| compound | system | theory | remark | IR intensity per cell with the field normal to the surface [km/mol] |
|---|---|---|---|---|
| α-cristobalite SiO2(101) with 4.9 single silanols per nm² | band of the antisymmetric deformation of CH3 bonded to O (6 modes per cell) at the reacting site before the step O-Hf(OMe)3* + H2S → O-Hf(OMe)2(SH)* + MeOH (earlier: Hf(OMe)4 monomer binds at O-H and loses OMe as MeOH), 1.6 nm² cell | rev-vdW-DF2 | not checked against measurements | 8.4 |